Calculated properties

According to PET-OMat-S (machine-learned potential), a neutral W-on-Ta antisite (site 1 of 3) in Ta5W3 (P4/mmm) (32-atom cell, Ta-rich) has a formation enthalpy of 0.27 eV.

At the r2SCAN level, a (001)-oriented surface of Au₂Ag₃ (C2/m) (13.6 Å film) shows an E_surf of 1.08 J/m².

According to HSE06, a tantalum-for-zirconium substitution (TaZr) (site 1 of 2) in Zr₃Ir₂NiZnAl₂ (Cm) (1 in 9) has a substitutional energy of 0.80 eV.

According to PBEsol, neutral copper in an interstitial position (Cuᵢ) in Al₇As₅Sb₂ (Cm) (28-atom cell, from the pure elements) (remark: doubtful: it relaxed to a cell whose proportions differ from the given one's by over 8%) has a formation enthalpy of 1.32 eV.

At the HSE12s level, the (001) surface of NiSb2 (Pa-3) (12.4 Å film) shows a workfunction of 4.00 eV.

At the SG4 level, a zinc-for-copper substitution (ZnCu) in Pt₂AuCu (P6₃/mmc) (25% Zn) shows a D(E) averaged from about 0.4 eV below to about 0.4 eV above E_F of 0.575 states/eV per atom.

At the WC level, Al₃As₂Sb (P6₃mc) shows a directionally averaged hole effective mass (harmonic mean) of 0.246 m_0.

At the PBEsol level, the (110) surface of V2NiCu (P4/mmm) (7.0 Å film) shows a workfunction of 4.34 eV.

At the PBEsol level, a neutral vacant tungsten site (VW) in NbWSiC₃ (P3m1) (24-atom cell) (remark: doubtful: the average over energy may be far from the value at the Fermi level itself, and can even change the other way) shows a D(E) averaged from about 0.4 eV below to about 0.4 eV above E_F of 0.438 states/eV per atom.

According to r2SCAN+rVV10, the (11-20) surface of Ni3N (P6322) (9.1 Å film) has a workfunction of 4.62 eV.

At the LDA level, a (101)-oriented surface of Ba₃Mg₂ (P4/mmm) (16.8 Å film) shows a workfunction of 1.42 eV.

At the PBEsol level, Sc₃Ti₃FeBiSb (P6̄) shows a Sc₃Ti₃FeBi₂–Sc₃Ti₃FeSb₂ mixing energy (P6̄2m endmembers as reference) of 1.025 meV per atom.